DFT results

Y₄CTe₂ [C2/m], (001) face, thickness t = 14.6 Å by r²SCAN+SOC (remark: doubtful: it includes the strain energy of another functional's geometry) → E_surf 0.53 J/m²